1. Pb3Ga3SbSi2O14 (space group P321): r²SCAN hole eff. mass (ab plane) 2.0 m₀, hole effective mass along c 1.8 m₀
2. FLuS (space group R-3m): r²SCAN hole eff. mass (ab plane) 0.61 m₀, hole effective mass along c 2.0 m₀
3. CrO7P2Rb (space group P2_1/c): r2SCAN+U hole effective mass along the b axis 6.4 m₀, hole effective mass mh* at 3° from [100] 10 m₀, effective mass of holes at 3° to the ab-plane normal 12 m₀
4. FrMnF4·2H2O (space group C2/c): r2SCAN+U effective mass of holes at 6° to the ab-plane normal 6.8 m₀, hole effective mass mh* at 6° from [100] 14 m₀, hole effective mass along the b axis 17 m₀
5. Sr4Bi3F17 (space group P1): r²SCAN hole effective mass along a direction 15° from [01−1] 3.8 m₀, hole effective mass mh* at 15° from [100] 6.0 m₀, hole effective mass along a direction 17° from [011] 15 m₀
6. AgNpS4Sb (space group Imma): r2SCAN+rVV10 hole effective mass along c 0.36 m₀, hole effective mass along the b axis 0.49 m₀, a-axis hole effective mass 0.66 m₀
7. SrAg2RuF8 (space group P2/m): r²SCAN hole eff. mass (4° from c) 22 m₀
8. C6H8Cl2N2Pd (space group P2/c): r2SCAN+rVV10 hole eff. mass (3° from c) 0.42 m₀, valence-band hole effective mass at an angle of 3° to the reciprocal axis a* 7.2 m₀
9. CaCoF6K2 (space group P2/m): r2SCAN+U a-axis hole effective mass 33 m₀
10. C2H10F7N2Ta (space group C2/c): r2SCAN+rVV10 hole effective mass along a direction 9° from [101] 7.1 m₀, hole effective mass along the b axis 16 m₀, hole effective mass along a direction 19° from [10−1] 23 m₀
11. CaCl4RbTl (space group I4mm): r2SCAN+rVV10 hole eff. mass (ab plane) 2.5 m₀, hole effective mass along c 12 m₀
12. Ag2F7Si (space group C2/c): r2SCAN+rVV10 hole effective mass along a direction 20° from [101] 2.8 m₀, hole effective mass along a direction 8° from [10−1] 11 m₀, hole effective mass along the b axis 12 m₀
13. Cr2InO8Rb (space group C2/m): r²SCAN hole effective mass along the b axis 1.9 m₀, hole effective mass along a direction 10° from [10−1] 7.0 m₀, hole effective mass along a direction 14° from [101] 19 m₀
14. C15H16ClNO2S (space group P-1): r2SCAN+rVV10 effective hole mass along a direction 6 degrees from the crystallographic b axis 15 m₀, hole effective mass along a direction 18° from [10−1] 35 m₀
15. Cs3DyEr2Se6 (space group C2/m): r2SCAN+rVV10 a-axis hole effective mass 0.54 m₀, hole effective mass along the b axis 0.54 m₀, hole effective mass mh* normal to the (001) plane 4.1 m₀
16. ordered Rb0.5K2.5As (space group P3m1): r2SCAN+rVV10 hole eff. mass (ab plane) 4.3 m₀, hole effective mass along c 4.1 m₀
17. Bi3InO6 (space group R-3): r²SCAN hole eff. mass (ab plane) 2.8 m₀, hole effective mass along c 7.2 m₀
18. C19H14N2O4 (space group P-1): r2SCAN+rVV10 hole effective mass along a direction 13° from [01−1] 5.1 m₀, hole effective mass along a direction 13° from [111] 18 m₀, valence-band hole effective mass at an angle of 31° to the reciprocal axis a* 46 m₀
19. AgO8PdS2 (space group P-1): r²SCAN hole effective mass along a direction 26° from [01−1] 1.6 m₀, hole effective mass along a direction 5° from [111] 3.1 m₀, valence-band hole effective mass at an angle of 24° to the reciprocal axis a* 5.0 m₀
20. O6PuRhSr2 (space group P2_1/c): r²SCAN hole effective mass mh* at 18° from [100] 2.1 m₀, hole effective mass along the b axis 4.1 m₀, effective mass of holes at 18° to the ab-plane normal 6.5 m₀
21. BaCeCrN4 (space group P2_1/m): r²SCAN hole effective mass along a direction 3° from [101] 1.6 m₀, hole effective mass along the b axis 2.0 m₀, hole effective mass along a direction 11° from [10−1] 23 m₀
22. ZnSiF6·6H2O (space group R-3): r2SCAN+rVV10 hole eff. mass (ab plane) 8.4 m₀, hole effective mass along c 14 m₀
23. BaCaO8Se2 (space group R-3): r²SCAN hole eff. mass (ab plane) 4.6 m₀, hole effective mass along c 5.7 m₀
24. AlGaO6V2 (space group R3): r2SCAN+U hole eff. mass (ab plane) 6.7 m₀, hole effective mass along c 7.6 m₀
25. RbLiPa2S5 (space group I4/mcm): r²SCAN hole eff. mass (ab plane) 3.6 m₀
26. Mg3MnO4 (space group Pmmm): r2SCAN+U hole effective mass along the b axis 1.9 m₀, a-axis hole effective mass 2.5 m₀, hole effective mass along c 3.4 m₀
27. Cs2F2HgI2 (space group I4/mmm): r2SCAN+rVV10 hole eff. mass (ab plane) 1.8 m₀, hole effective mass along c 20 m₀
28. CDyF2Ho (space group P3m1): r²SCAN hole eff. mass (ab plane) 1.6 m₀, hole effective mass along c 15 m₀
29. BiCrNbO6 (space group Cmm2): r2SCAN+U hole effective mass along the b axis 0.69 m₀, hole effective mass along c 2.3 m₀, a-axis hole effective mass 7.6 m₀
30. Br5GaNa4 (space group C2/m): r2SCAN+rVV10 effective mass of holes at 8° to the ab-plane normal 1.5 m₀, hole effective mass along the b axis 1.7 m₀, hole effective mass mh* at 8° from [100] 3.2 m₀
31. Pb2(HF2)F3 (space group Cmcm): r2SCAN+rVV10 a-axis hole effective mass 1.3 m₀, hole effective mass along c 1.7 m₀, hole effective mass along the b axis 4.3 m₀
32. Y2GeS5 (space group P21/c): r²SCAN hole effective mass along a direction 14° from [10−1] 0.72 m₀, hole effective mass along the b axis 2.0 m₀, hole effective mass along a direction 12° from [101] 4.2 m₀